Computed values

| Formula | Symmetry | Theory | Real part of the dielectric function at 633 nm | Imaginary part of the dielectric function at 633 nm |
|---|---|---|---|---|
| Ba2 P3 Pd7 Sc1 | I-4m2, No. 119 | r²SCAN | 0.84 | 14 |
| Y3Zn2 | P4/mmm | r²SCAN | 0.33 | 15 |
| Hf1 Pt7 | I4/mmm, No. 139 | r²SCAN | -7.7 | 30 |
| Al1 Ca1 Zn17 | R3m, No. 160 | r²SCAN | -26 | 34 |
| Nb6 Sb1 Ta5 | Immm, No. 71 | r²SCAN | -5.4 | 18 |
| Mg1 Si1 Zn1 | F-43m, No. 216 | r²SCAN | 39 | 19 |
| ZrRhIr | P63/mmc | r²SCAN | 11 | 25 |
| Al4 Pd2 Y5 | Pbam, No. 55 | r²SCAN | -0.54 | 20 |